Computed values

Crystal; Symmetry; System; Functional; Remark; ¹⁷O A-tensor eigenvalue of smallest magnitude [MHz]; Oxygen-17 hyperfine interaction tensor eigenvalue with the middle absolute value [MHz]; ¹⁷O HFC principal value Aii (greatest in magnitude) [MHz]; Core spin-polarisation contribution to A_iso(¹⁷O) [MHz]
monoclinic ZrO2; P21/c; Ti-for-Zr substitution next to an interstitial F atom, charge -2, spin 1/2, about C1 symmetry, nucleus: O with 2 Zr at 2.04 to 2.07 Å, 1 Ti at 2.13 Å and 1 F at 2.30 Å, 2.13 Å from the atom with the most spin; hybrid DFT (HSE06); -; -1.98; 3.22; 3.75; 0.10
monoclinic HfO2; -; C-for-O substitution next to a Nb-for-Hf substitution, charge 0, spin 1/2, on the O site with 4 Hf at a mean 2.20 Å, about C1 symmetry, nucleus: O with 3 Hf at 2.14 to 2.24 Å and 1 Nb at 2.23 Å, 2.53 Å from the atom with the most spin; hybrid DFT (HSE06); this charge is never the stable one; -17.7; -18.3; -51.1; 8.62